First-principles data

r2SCAN predicts that Ce₆Pd₁₂In₅ in P6₃/mcm has a density of states at the Fermi energy of 0.78 per eV per atom.